Simulation summary

Q: What does r2SCAN meta-GGA give for tetragonal Zr<sub>3</sub>Pd<sub>2</sub>Zn (space group P4mm)?
A: The imaginary part of the interband dielectric function at 3 eV is 13 and the imaginary part of the interband dielectric function at 5 eV is 11.

Task: estimate the r2SCAN meta-GGA result for tetragonal LaNiPtAl<sub>2</sub> (space group P4/nmm).
Answer: imaginary part of the interband dielectric function at 0.5 eV 87, imaginary part of the interband dielectric function at 0.75 eV 48, imaginary part of the interband dielectric function at 1 eV 41, imaginary part of the interband dielectric function at 1.25 eV 20, imaginary part of the interband dielectric function at 1.5 eV 19 and imaginary part of the interband dielectric function at 2 eV 15

Task: estimate the r2SCAN meta-GGA result for Ag3Ga7 (space group C2/m).
Answer: imaginary part of the interband dielectric function at 3 eV 8.7 and imaginary part of the interband dielectric function at 5 eV 3.1

Q: What does r2SCAN meta-GGA give for cubic Mg<sub>2</sub>Ni<sub>6</sub>C (space group Fm-3m)?
A: The imaginary part of the interband dielectric function at 0.5 eV is 52, the imaginary part of the interband dielectric function at 0.75 eV is 96, the imaginary part of the interband dielectric function at 1 eV is 84, the imaginary part of the interband dielectric function at 1.25 eV is 35, the imaginary part of the interband dielectric function at 1.5 eV is 22 and the imaginary part of the interband dielectric function at 2 eV is 13.

Q: What does r2SCAN meta-GGA give for Ca2Rh2Zn3Ga (space group Cm)?
A: The imaginary part of the interband dielectric function at 0.5 eV is 67, the imaginary part of the interband dielectric function at 0.75 eV is 55, the imaginary part of the interband dielectric function at 1 eV is 43, the imaginary part of the interband dielectric function at 1.25 eV is 33, the imaginary part of the interband dielectric function at 1.5 eV is 25 and the imaginary part of the interband dielectric function at 2 eV is 17.

Q: What does r2SCAN meta-GGA give for tetragonal Ca<sub>2</sub>Ir<sub>3</sub>PtGa<sub>4</sub> (space group P-4m2)?
A: The imaginary part of the interband dielectric function at 0.5 eV is 44, the imaginary part of the interband dielectric function at 0.75 eV is 49, the imaginary part of the interband dielectric function at 1 eV is 41, the imaginary part of the interband dielectric function at 1.25 eV is 28, the imaginary part of the interband dielectric function at 1.5 eV is 26 and the imaginary part of the interband dielectric function at 2 eV is 22.

Q: What does r2SCAN+rVV10 give for rhombohedral Eu<sub>2</sub>PI (space group R-3m)?
A: The imaginary part of the interband dielectric function at 3 eV is 4.4 and the imaginary part of the interband dielectric function at 5 eV is 5.8.

Task: estimate the r2SCAN meta-GGA result for Co2TaAl (space group P4/mmm).
Answer: imaginary part of the interband dielectric function at 3 eV 19 and imaginary part of the interband dielectric function at 5 eV 13

Q: What does r2SCAN meta-GGA give for orthorhombic PtAgAu<sub>4</sub> (space group Cmmm)?
A: The imaginary part of the interband dielectric function at 3 eV is 9.2 and the imaginary part of the interband dielectric function at 5 eV is 4.9.

Task: estimate the r2SCAN meta-GGA result for tetragonal BaMg<sub>4</sub>Sn<sub>3</sub> (space group P4/mmm).
Answer: imaginary part of the interband dielectric function at 0.5 eV 3.7, imaginary part of the interband dielectric function at 0.75 eV 2.0, imaginary part of the interband dielectric function at 1 eV 3.8, imaginary part of the interband dielectric function at 1.25 eV 9.5, imaginary part of the interband dielectric function at 1.5 eV 13 and imaginary part of the interband dielectric function at 2 eV 21

Task: estimate the r2SCAN meta-GGA result for orthorhombic La<sub>3</sub>Pd<sub>2</sub>Cu<sub>3</sub> (space group Cmcm).
Answer: imaginary part of the interband dielectric function at 0.5 eV 79, imaginary part of the interband dielectric function at 0.75 eV 44, imaginary part of the interband dielectric function at 1 eV 40, imaginary part of the interband dielectric function at 1.25 eV 31, imaginary part of the interband dielectric function at 1.5 eV 21 and imaginary part of the interband dielectric function at 2 eV 11

Task: estimate the r2SCAN meta-GGA result for orthorhombic Ba<sub>2</sub>PtSn<sub>3</sub> (space group Fmmm).
Answer: imaginary part of the interband dielectric function at 0.5 eV 28, imaginary part of the interband dielectric function at 0.75 eV 19, imaginary part of the interband dielectric function at 1 eV 22, imaginary part of the interband dielectric function at 1.25 eV 19, imaginary part of the interband dielectric function at 1.5 eV 15 and imaginary part of the interband dielectric function at 2 eV 11

Task: estimate the r2SCAN meta-GGA result for ErPtIn (space group P-62m).
Answer: imaginary part of the interband dielectric function at 0.5 eV 36, imaginary part of the interband dielectric function at 0.75 eV 24, imaginary part of the interband dielectric function at 1 eV 24, imaginary part of the interband dielectric function at 1.25 eV 20, imaginary part of the interband dielectric function at 1.5 eV 20 and imaginary part of the interband dielectric function at 2 eV 17

Task: estimate the r2SCAN meta-GGA result for trigonal ordered Zr<sub>0.5</sub>Ti<sub>1.5</sub>C (space group P-3m1).
Answer: imaginary part of the interband dielectric function at 0.5 eV 62, imaginary part of the interband dielectric function at 0.75 eV 37, imaginary part of the interband dielectric function at 1 eV 26, imaginary part of the interband dielectric function at 1.25 eV 18, imaginary part of the interband dielectric function at 1.5 eV 14 and imaginary part of the interband dielectric function at 2 eV 11

Task: estimate the r2SCAN meta-GGA result for tetragonal Sr<sub>2</sub>Pd<sub>3</sub>AuSb<sub>4</sub> (space group P-4m2).
Answer: imaginary part of the interband dielectric function at 0.5 eV 70, imaginary part of the interband dielectric function at 0.75 eV 46, imaginary part of the interband dielectric function at 1 eV 32, imaginary part of the interband dielectric function at 1.25 eV 21, imaginary part of the interband dielectric function at 1.5 eV 13 and imaginary part of the interband dielectric function at 2 eV 7.4

Q: What does r2SCAN meta-GGA give for trigonal SrMg<sub>3</sub>Al<sub>8</sub> (space group P3m1)?
A: The imaginary part of the interband dielectric function at 3 eV is 11 and the imaginary part of the interband dielectric function at 5 eV is 2.4.

Task: estimate the r2SCAN meta-GGA result for monoclinic Ag<sub>5</sub>AuSe<sub>4</sub> (space group C2/m).
Answer: imaginary part of the interband dielectric function at 0.5 eV 15, imaginary part of the interband dielectric function at 0.75 eV 24, imaginary part of the interband dielectric function at 1 eV 23, imaginary part of the interband dielectric function at 1.25 eV 21, imaginary part of the interband dielectric function at 1.5 eV 13 and imaginary part of the interband dielectric function at 2 eV 8.8

Task: estimate the r2SCAN+rVV10 result for tetragonal SnBi<sub>2</sub>Te (space group P4/nmm).
Answer: imaginary part of the interband dielectric function at 0.5 eV 95, imaginary part of the interband dielectric function at 0.75 eV 59, imaginary part of the interband dielectric function at 1 eV 78, imaginary part of the interband dielectric function at 1.25 eV 56, imaginary part of the interband dielectric function at 1.5 eV 48 and imaginary part of the interband dielectric function at 2 eV 24

Task: estimate the r2SCAN meta-GGA result for rhombohedral Y<sub>8</sub>NiSe<sub>3</sub>S<sub>4</sub> (space group R-3m).
Answer: imaginary part of the interband dielectric function at 3 eV 4.2 and imaginary part of the interband dielectric function at 5 eV 5.8

Task: estimate the r2SCAN meta-GGA result for orthorhombic Zr<sub>2</sub>TiPd<sub>3</sub> (space group Cmmm).
Answer: imaginary part of the interband dielectric function at 3 eV 11 and imaginary part of the interband dielectric function at 5 eV 10

Task: estimate the r2SCAN meta-GGA result for tetragonal SrMgAg<sub>2</sub>Al (space group I-4m2).
Answer: imaginary part of the interband dielectric function at 0.5 eV 70, imaginary part of the interband dielectric function at 0.75 eV 39, imaginary part of the interband dielectric function at 1 eV 39, imaginary part of the interband dielectric function at 1.25 eV 31, imaginary part of the interband dielectric function at 1.5 eV 22 and imaginary part of the interband dielectric function at 2 eV 7.1

Task: estimate the r2SCAN meta-GGA result for orthorhombic Ni<sub>2</sub>Cu<sub>2</sub>Zn<sub>7</sub> (space group Imm2).
Answer: imaginary part of the interband dielectric function at 3 eV 12 and imaginary part of the interband dielectric function at 5 eV 6.4

Task: estimate the r2SCAN meta-GGA result for hexagonal Ti<sub>4</sub>GaSnC<sub>2</sub> (space group P-6m2).
Answer: imaginary part of the interband dielectric function at 3 eV 16 and imaginary part of the interband dielectric function at 5 eV 12

Q: What does r2SCAN meta-GGA give for orthorhombic YSc<sub>2</sub>Ag<sub>4</sub>Si<sub>4</sub> (space group Immm)?
A: The imaginary part of the interband dielectric function at 3 eV is 16 and the imaginary part of the interband dielectric function at 5 eV is 7.9.